First-principles data

scission of surface-bound CH2CH into surface-bound CH2 and CH on Ir(100) by optB88-vdW//rev-vdW-DF2 (remark: the same calculation in rev-vdW-DF2 missed its lab check) => energy barrier for the surface reaction from the adsorbed initial state 0.79 eV
Cl-transfer step from adsorbed RhCl(PF3)2 to the Rh(100) surface, RhCl(PF3)2* → Rh(PF3)2* + Cl* by rev-vdW-DF2 (remark: this method missed its lab check; a bond is so stretched that an adsorbate may be little more than its pieces; it probably has a faster way to split) => energy barrier for the surface reaction from the adsorbed initial state 0.21 eV
the reaction HCOOH* → COOH* + H* on Mo(321) precovered with 1.2 PhEt per nm², 1.67 nm² cell, PhEt: ethylbenzene by r2SCAN+rVV10//rev-vdW-DF2 (remark: the same calculation in rev-vdW-DF2 missed its lab check on clean surfaces' barriers) => energy barrier for the surface reaction from the adsorbed initial state 0.39 eV, activation energy of the reverse reaction from the separately adsorbed products 1.08 eV
surface reaction C2H5_ads → C2H4_ads + H_ads on HfN(100), Hf/N termination by optB88-vdW//rev-vdW-DF2 (remark: the same calculation in rev-vdW-DF2 missed its lab check) => energy barrier for the surface reaction from the adsorbed initial state 1.09 eV
reaction HMe-amd* → Me-amd* + H* on Al/Cu-terminated θ-CuAl2(101), HMe-amd: N,N'-dimethylacetamidine, Me-amd: N,N'-dimethylacetamidinate by r2SCAN+rVV10//rev-vdW-DF2 (remark: the same calculation in rev-vdW-DF2 missed its lab check) => energy barrier for the surface reaction from the adsorbed initial state 0.87 eV, ETS relative to the gas-phase reactant -0.91 eV
AlH2(N(CH3)2)* → AlH2* + N(CH3)2* on the Al-terminated NiAl(100) surface by r2SCAN+rVV10//rev-vdW-DF2 (remark: the same calculation in rev-vdW-DF2 missed its lab check) => energy barrier for the surface reaction from the adsorbed initial state 1.04 eV, ETS relative to the gas-phase reactant -2.43 eV
reaction HCOOH* → HCOO* + H* on Ru(0001) precovered with 0.6 p-cymene per nm², 1.59 nm² cell, cymene: p-cymene by optB88-vdW//rev-vdW-DF2 (remark: the same calculation in rev-vdW-DF2 missed its lab check on clean surfaces' barriers) => energy barrier for the surface reaction from the adsorbed initial state 0.25 eV, activation energy of the reverse reaction from the separately adsorbed products 1.35 eV
reaction Si3H8* → SiH3SiH2* + SiH3* on Ni/Si-terminated NiSi(111) precovered with 1.3 iPr-amd per nm², 1.54 nm² cell, iPr-amd: N,N'-diisopropylacetamidinate by r2SCAN+rVV10//rev-vdW-DF2 (remark: the same calculation in rev-vdW-DF2 missed its lab check on clean surfaces' barriers; an adsorbed state may be short-lived; only a state on top of the layer, and a chemisorbed one may have been missed; it may split as it lands; the layer rearranges into a higher form than its reference, and a lower one may exist) => energy barrier for the surface reaction from the adsorbed initial state 0.19 eV
ring opening of adsorbed cyclo[CCHCH(O)CHCH] to CHCCHCHCHO* on Pt(111) by optB88-vdW//rev-vdW-DF2 (remark: the same calculation in rev-vdW-DF2 missed its lab check) => energy barrier for the surface reaction from the adsorbed initial state 0.77 eV
Si3H8* → SiH3SiHSiH3* + H* on NiSi2(111), Si-terminated, 1.7 PF3 nm⁻² precoverage, surface cell area 1.15 nm² by RPBE//rev-vdW-DF2 (remark: the reactant is unbound in this method, so this means little) => energy barrier for the surface reaction from the adsorbed initial state 0.72 eV
ligand dissociation step AlH2(Me-amd)(ad) → AlH2(ad) + Me-amd(ad) on the Al/Ru-terminated (110) face of RuAl, Me-amd: N,N'-dimethylacetamidinate by r2SCAN+rVV10//rev-vdW-DF2 (remark: the same calculation in rev-vdW-DF2 missed its lab check; only an estimate, as no saddle converged; the slab's lower magnetic state isn't used; further bonds break past the saddle) => energy barrier for the surface reaction from the adsorbed initial state 1.60 eV, ETS relative to the gas-phase reactant -2.82 eV
SiCl* → Cl* + Si* on Co/Si-terminated CoSi2(110) by rev-vdW-DF2 (remark: this method missed its lab check) => energy barrier for the surface reaction from the adsorbed initial state 0.95 eV
dissociation of adsorbed cyclo[CH(CH3)CH2CH2CH2CH2] into adsorbed cyclo[C(CH3)CH2CH2CH2CH2] and adsorbed H on the Al-terminated D023 ZrAl3(110) slab by RPBE//rev-vdW-DF2 (remark: the reactant is unbound in this method, so this means little) => energy barrier for the surface reaction from the adsorbed initial state 1.68 eV
the reaction TiCpCl3* → Ti(cyclo[CCHCHCHCH])Cl3* + H* on Si/Ti-terminated C54-TiSi2(131) (axes a < b < c) by optB88-vdW//rev-vdW-DF2 (remark: the same calculation in rev-vdW-DF2 missed its lab check; the barrier may be too low, as DFT didn't follow the whole path; a much lower path may exist; it probably has a faster way to split) => energy barrier for the surface reaction from the adsorbed initial state 1.64 eV, ETS relative to the gas-phase reactant -1.22 eV